{"compound": "TiNbSi", "space_group": "#62", "method": "DFT (r2SCAN)", "Ti 3d PDOS at EF (states/eV/Ti atom)": 0.91, "Nb 4d PDOS at EF (states/eV/Nb atom)": 0.67, "Si 3p PDOS at EF (states/eV/Si atom)": 0.17}